[revTPSS] Ge2InSbTe5 [R3m] (remark: doubtful: it includes the strain energy of another functional's geometry): heat of formation = -0.1 eV per atom
[DFT-PBEsol] orthorhombic Al2LuLaO6 [Imm2, #44], biaxially strained by -1.5% in the (100) plane: lattice parameter a = 5.329 Å, lattice parameter b = 7.343 Å, c lattice constant = 5.208 Å, mass per unit volume = 7.559 g/cc, mean NN distance = 1.956 Å, d_min(La–first shell) = 2.305 Å
[DFT-r2SCAN] rhombohedral yttrium monoaluminate (YAlO3) [R-3c, #167], biaxially strained by +2.25% in the (0001) plane: wavenumber of the lowest-lying optical phonon at the Brillouin zone centre (negative if imaginary) = 73.65 cm-1
[PBE+D3(BJ)] rhombohedral Al2Se2Te [R3m, #160]: V/N = 23 Å3/atom
[DFT-r2SCAN] ordered MoSe0.5Te1.5, 2D sheet (remark: doubtful): CBM depth below vacuum = 3.9 eV
[DFT-PBE] ZrWGeSi3 [Amm2]: heat of formation = -0.2 eV per atom
[r2SCAN+D3(BJ)] rhombohedral BiAgF4 [R-3m, #166]: calculated band gap Eg = 2.8 eV
[DFT-PBE] hexagonal potassium nonachlorodimolybdate(III) (K3Mo2Cl9) [P63/mmc, #194]: heat of formation = -1.4 eV per atom
[DFT-PBEsol] hexagonal gadolinium trichloride, ε_[0001] = +2%, uniaxial: net magnetization = 1.8 μ_B/atom [experiment: unstrained GdCl3 (P63/m): saturation moment per atom 1.75 μB]
[SevenNet-0 (machine-learned potential)] monoclinic ordered Hf0.6Zr0.4N [C2/m, #12], ε_[001] = -0.8%, uniaxial: strain energy per atom = 0.735 meV per atom, uniaxial stress σ (positive in tension) = -2.481 GPa
[RPBE] cubic BiZrCaKO6 [F-43m, #216], keeping the KCaZrNbO6 lattice (remark: doubtful): hole effective mass (harmonic mean over directions) = 1.354 m₀
[DFT-PBE] trigonal Mg4GeHfO8 [P3m1, #156]: calculated band gap Eg = 3.6 eV